Simulation summary

[PET-OMat-S (machine-learned potential)] orthorhombic AlIn2Ir2NiTi3 (Amm2), (010) surface, 6.3 Å thick film: surface energy = 1.60 J/m2
[MS-B86bl] orthorhombic SSc3Se2 (Immm), (001) surface, 5.7 Å thick film (remark: doubtful: it includes the strain energy of another functional's geometry): surface energy = 0.63 J/m2
[r2SCAN+SOC] orthorhombic CPRu2Y (Cmcm), (100) surface, 3.7 Å thick film (remark: doubtful: it includes the strain energy of another functional's geometry): surface energy = 1.94 J/m2
[MACE-MPA-0 (machine-learned potential)] hexagonal IrLa3Ni2Sn3 (P-62m), (10-10) surface, 12.8 Å thick film: surface energy = 1.00 J/m2
[r2SCAN+rVV10] orthorhombic CrV11 (Cmmm), (010) surface, 12.5 Å thick film: surface energy = 2.97 J/m2
[SevenNet-0 (machine-learned potential)] laurionite-type HIOPb, (010) surface, 8.3 Å thick film: surface energy = 0.15 J/m2
[DFT (PBEsol)] tetragonal GaIn2Te3 (I4/mmm), (100) surface, 8.6 Å thick film: surface energy = 0.30 J/m2
[optB86b-vdW] tetragonal Al3PdSr (I4mm), (100) surface, 13.0 Å thick film (remark: doubtful: it includes the strain energy of another functional's geometry): surface energy = 1.19 J/m2
[BEEF-vdW] V2ZnN (P63/mmc), (10-10) surface, 9.9 Å film (remark: doubtful: it includes the strain energy of another functional's geometry): surface energy = 2.40 J/m2
[hybrid DFT (HSE06)] SrSi2-type BaSi2, (001) surface, 15.0 Å thick film (remark: doubtful: it includes the strain energy of another functional's geometry): surface energy = 0.81 J/m2
[SevenNet-l3i5 (machine-learned potential)] tetragonal AgTiZr (P4/nmm), (100) surface, 10.4 Å thick film: surface energy = 1.34 J/m2
[DFT (PBEsol)] monoclinic IrPdSr4 (C2/c), (001) surface, 12.8 Å thick film: surface energy = 0.46 J/m2
[hybrid DFT (HSE06)] KZnSb (P63/mmc), (11-20) surface, 6.7 Å film: surface energy = 0.44 J/m2
[vdW-DF2] trigonal HfOZr (P3m1), (11-20) surface, 4.8 Å thick film (remark: doubtful: it includes the strain energy of another functional's geometry): surface energy = 1.65 J/m2
[DFT (r2SCAN)] orthorhombic Ag6Au5Ga (Immm), (001) surface, 6.0 Å thick film: surface energy = 1.05 J/m2
[hybrid DFT (HSE06)] trigonal Al2InPSb2 (P3m1), (11-20) surface, 10.7 Å thick film: surface energy = 0.42 J/m2
[MACE-MPA-0 (machine-learned potential)] orthorhombic ordered Mg0.5Zn0.5O (Pna2_1), (100) surface, 11.3 Å thick film: surface energy = 1.09 J/m2
[DFT (LDA)] orthorhombic Si3Ti2V (Amm2), (010) surface, 5.6 Å thick film (remark: doubtful: it includes the strain energy of another functional's geometry): surface energy = 2.40 J/m2
[MACE-MPA-0 (machine-learned potential)] orthorhombic NSc3Zn (Cmcm), (110) surface, 12.5 Å thick film: surface energy = 1.44 J/m2
[PET-MAD-S 1.6 (machine-learned potential)] trigonal Ca2Pd6Sn (P-3m1), (0001) surface, 11.9 Å thick film: surface energy = 1.07 J/m2
[WC] monoclinic Cu5Ge (C2/m), (100) surface, 15.3 Å thick film (remark: doubtful: it includes the strain energy of another functional's geometry): surface energy = 1.58 J/m2
[hybrid DFT (HSE06)] rhombohedral GaIn2Sr4 (R-3m), (10-11) surface, 14.3 Å thick film (remark: doubtful: it includes the strain energy of another functional's geometry): surface energy = 0.63 J/m2
[PET-OMat-S (machine-learned potential)] hexagonal B4FeTa (P6/mmm), (11-20) surface, 6.2 Å thick film: surface energy = 2.28 J/m2
[DFT (r2SCAN)] tetragonal BiGa2P (I-42d), (110) surface, 10.4 Å thick film: surface energy = 0.57 J/m2
[r2SCAN+D3(BJ)-ATM] tetragonal Mg3Rh4W (I4/mmm), (100) surface, 6.5 Å thick film (remark: doubtful: it includes the strain energy of another functional's geometry): surface energy = 2.16 J/m2
[PET-OMat-S (machine-learned potential)] CaO2 (Immm), (001) surface, 6.8 Å film: surface energy = 0.70 J/m2
[SevenNet-0 (machine-learned potential)] tetragonal Al5CuRu4 (P4/m), (110) surface, 9.3 Å thick film: surface energy = 2.44 J/m2
[DFT (r2SCAN)] rhombohedral NbP3Ta2 (R32), (10-10) surface, 9.9 Å thick film: surface energy = 2.64 J/m2
[DFT (PBEsol)] orthorhombic Pd3Se (Cmcm), (100) surface, 7.7 Å thick film: surface energy = 1.53 J/m2
[r2SCAN+D4] AgCdAlTe3 (Cm), (010) surface, 11.1 Å film: surface energy = 0.35 J/m2
[DFT (PBEsol)] trigonal Al2HfPd3 (P-3m1), (10-10) surface, 3.8 Å thick film: surface energy = 1.88 J/m2
[DFT (r2SCAN)] orthorhombic CaSn2Te3 (Immm), (010) surface, 9.4 Å thick film: surface energy = 0.30 J/m2